Simulation summary

PBE0-D3(BJ)//ωB97X-D3(BJ) gives the gas-phase dissociative ionization e⁻ + (SiMe2O)3 → C6H17O3Si3⁺ (SMILES [CH2][Si]1(C)O[Si](C)(C)O[Si](C)(C)O1) (rearranged) + H + 2 e⁻ (parent molecule: hexamethylcyclotrisiloxane) (remark: not checked against measurements) a reaction threshold energy from thermochemistry at 0 K of 10.29 eV. PBE0-D3(BJ)//ωB97X-D3(BJ) gives dissociative ionization of gaseous Pt(CO)4 to Pt(CO)3⁺ + CO + 2e⁻ by electron impact (remark: not checked against measurements) a reaction threshold energy from thermochemistry at 0 K of 9.31 eV. r2SCAN-D4//ωB97X-D3(BJ) gives the gas-phase dissociative ionization e⁻ + SiCl(OEt) → Si(OEt) + Cl⁺ + 2 e⁻ (remark: not checked against measurements) a reaction threshold energy from thermochemistry at 0 K of 17.65 eV. ωB97M-V//ωB97X-D3(BJ) gives RuI2(CO)2⁻ formation through loss of neutral CO in DEA to gaseous RuI2(CO)3 (remark: not checked against measurements) a reaction threshold energy from thermochemistry at 0 K of -2.00 eV. B2GP-PLYP-D3(BJ)//ωB97X-D3(BJ) predicts that electron-impact ion-pair formation from gas-phase CoH2F giving rearranged CoH2⁺ and F⁻ (remark: not checked against measurements; a ground state's spin is unsure; a species has a lower, rearranged form) has a reaction threshold energy from thermochemistry at 0 K of 7.07 eV. B2GP-PLYP-D3(BJ)//ωB97X-D3(BJ) gives the gas-phase dissociative ionization e⁻ + BCl(NMe2)2 → B(NMe2)2 + Cl⁺ + 2 e⁻ (remark: not checked against measurements) a reaction threshold energy from thermochemistry at 0 K of 18.04 eV. PBE0-D3(BJ)//ωB97X-D3(BJ) predicts that the InH⁺ + NH2⁻ channel in the electron-impact ion-pair dissociation of gas-phase InH(NH2) (remark: not checked against measurements) has a reaction threshold energy from thermochemistry at 0 K of 9.02 eV. r2SCAN-D4//ωB97X-D3(BJ) predicts that the gas-phase dissociative ionization e⁻ + GaMe2(NH3) → GaMe2 + NH3⁺ + 2 e⁻ (remark: not checked against measurements) has a reaction threshold energy from thermochemistry at 0 K of 10.53 eV. B2GP-PLYP-D3(BJ)//ωB97X-D3(BJ) gives H atom elimination from NiHBr upon gas-phase electron capture to leave the NiBr⁻ anion (remark: not checked against measurements; a ground state's spin is unsure; an electronic state is unsure) a reaction threshold energy from thermochemistry at 0 K of 1.16 eV. PBE0-D3(BJ)//ωB97X-D3(BJ) gives the gas-phase ion-pair formation e⁻ + In(EtCp)Me → InMe⁺ + EtCp⁻ + e⁻ (remark: not checked against measurements) a reaction threshold energy from thermochemistry at 0 K of 6.81 eV. r2SCAN-D4//ωB97X-D3(BJ) predicts that the gas-phase ion-pair formation e⁻ + C6H5F → Ph⁺ + F⁻ + e⁻ (parent molecule: fluorobenzene) (remark: not checked against measurements) has a reaction threshold energy from thermochemistry at 0 K of 10.27 eV. B2GP-PLYP-D3(BJ)//ωB97X-D3(BJ) predicts that the gas-phase dissociative electron attachment e⁻ + Mo(iPrCp)2H → Mo(iPrCp)2⁻ + H (remark: not checked against measurements) has a reaction threshold energy from thermochemistry at 0 K of 1.90 eV. B2GP-PLYP-D3(BJ)//ωB97X-D3(BJ) predicts that the gas-phase ion-pair formation e⁻ + InMe(NCO) → In(NCO)⁻ + CH3⁺ + e⁻ (remark: not checked against measurements) has a reaction threshold energy from thermochemistry at 0 K of 9.73 eV. PBE0-D3(BJ)//ωB97X-D3(BJ) predicts that the gas-phase dissociative electron attachment e⁻ + Zr(NMe2) → Zr + NMe2⁻ (remark: not checked against measurements; a ground state's spin is unsure; an atom's spin-orbit lowering may be too small) has a reaction threshold energy from thermochemistry at 0 K of 3.11 eV. r2SCAN-D4//ωB97X-D3(BJ) gives the gas-phase dissociative electron attachment e⁻ + SnH2(NCMe) → SnH(NCMe) + H⁻ (NCMe: acetonitrile) (remark: not checked against measurements) a reaction threshold energy from thermochemistry at 0 K of 1.92 eV. r2SCAN-D4//ωB97X-D3(BJ) gives gas-phase formation of the bare Ga⁺ ion via e⁻ + Ga(SH) → Ga⁺ + SH + 2e⁻ (remark: not checked against measurements) a reaction threshold energy from thermochemistry at 0 K of 9.72 eV. CCSD(T)//ωB97X-D3(BJ) predicts that the gas-phase reaction e + W(NH2)3 → NH2⁺ + W(NH2)2 + 2e (remark: not checked against measurements; a ground state's spin is unsure) has a reaction threshold energy from thermochemistry at 0 K of 15.21 eV. B2GP-PLYP-D3(BJ)//ωB97X-D3(BJ) gives the gas-phase ion-pair formation e⁻ + Ru(EtCp)(dmpd) → Ru(dmpd)⁺ + EtCp⁻ + e⁻ (dmpd: 2,4-dimethylpentadienyl) (remark: not checked against measurements) a reaction threshold energy from thermochemistry at 0 K of 9.52 eV. CCSD(T)//ωB97X-D3(BJ) predicts that the production of SH⁻ plus Si(SH)2 by dissociative attachment of a free electron to vapor-phase Si(SH)3 (remark: not checked against measurements) has a reaction threshold energy from thermochemistry at 0 K of -0.37 eV. ωB97M-V//ωB97X-D3(BJ) predicts that the gas-phase ion-pair formation e⁻ + HCOOH → O2CH⁺ (rearranged) + H⁻ + e⁻ (parent molecule: formic acid) (remark: not checked against measurements) has a reaction threshold energy from thermochemistry at 0 K of 11.44 eV. CCSD(T)//ωB97X-D3(BJ) predicts that the gas-phase dissociative electron attachment e⁻ + Al(SiMe3)Cl → Al(SiMe3)⁻ + Cl (remark: not checked against measurements) has a reaction threshold energy from thermochemistry at 0 K of 3.32 eV. B2GP-PLYP-D3(BJ)//ωB97X-D3(BJ) gives the gas-phase dissociative electron attachment e⁻ + GeH3(SMe) → GeH2(SMe) + H⁻ (remark: not checked against measurements) a reaction threshold energy from thermochemistry at 0 K of 2.84 eV. B2GP-PLYP-D3(BJ)//ωB97X-D3(BJ) predicts that the gas-phase ion-pair formation e⁻ + SiH2(NsBu2) → SiH(NsBu2)⁺ + H⁻ + e⁻ (remark: not checked against measurements) has a reaction threshold energy from thermochemistry at 0 K of 9.13 eV. B2GP-PLYP-D3(BJ)//ωB97X-D3(BJ) gives gas-phase negative ion formation via e⁻ + YHCl2 → YHCl + Cl⁻ (remark: not checked against measurements) a reaction threshold energy from thermochemistry at 0 K of 1.82 eV. CCSD(T)//ωB97X-D3(BJ) predicts that the gas-phase dissociative electron attachment e⁻ + SiMeCl → SiCl + CH3⁻ (remark: not checked against measurements) has a reaction threshold energy from thermochemistry at 0 K of 3.05 eV. B2GP-PLYP-D3(BJ)//ωB97X-D3(BJ) predicts that the gas-phase dissociative ionization e⁻ + tBuOH → OtBu⁺ (rearranged) + H + 2 e⁻ (parent molecule: tert-butanol) (remark: this method's mean absolute error is over its lab check's limit) has a reaction threshold energy from thermochemistry at 0 K of 10.23 eV. PBE0-D3(BJ)//ωB97X-D3(BJ) predicts that the gas-phase dissociative ionization e⁻ + Ta(NtBu)Cl → TaCl + NtBu⁺ (rearranged) + 2 e⁻ (remark: not checked against measurements; includes a large, rough spin-orbit shift; a ground state's spin is unsure) has a reaction threshold energy from thermochemistry at 0 K of 11.89 eV. CCSD(T)//ωB97X-D3(BJ) predicts that the gas-phase dissociative ionization e⁻ + NC4H8 → C4H7N (SMILES C1=NCCC1) + H⁺ + 2 e⁻ (parent molecule: the neutral radical of the pyrrolidino ligand) (remark: not checked against measurements) has a reaction threshold energy from thermochemistry at 0 K of 14.82 eV. PBE0-D3(BJ)//ωB97X-D3(BJ) predicts that electron-impact ion-pair formation from gas-phase Ru(CO)3(OH2) producing Ru(CO)3⁻ and H2O⁺ (remark: not checked against measurements) has a reaction threshold energy from thermochemistry at 0 K of 11.52 eV. PBE0-D3(BJ)//ωB97X-D3(BJ) gives the production of CF3⁻ plus CF2CN by dissociative attachment of a free electron to vapor-phase C2F5CN (parent molecule: pentafluoropropionitrile) (remark: not checked against measurements) a reaction threshold energy from thermochemistry at 0 K of 1.89 eV. r2SCAN-D4//ωB97X-D3(BJ) predicts that the gas-phase dissociative ionization e⁻ + SiMe3(OH) → SiMe2(OH) + CH3⁺ + 2 e⁻ (remark: not checked against measurements) has a reaction threshold energy from thermochemistry at 0 K of 13.80 eV. CCSD(T)//ωB97X-D3(BJ) predicts that the gas-phase electron-impact dissociative ionization e + MnOCl2 → MnCl2⁺ + O + 2e (remark: not checked against measurements; some of this molecule's thresholds have a large triples correction; spin-contaminated) has a reaction threshold energy from thermochemistry at 0 K of 13.25 eV.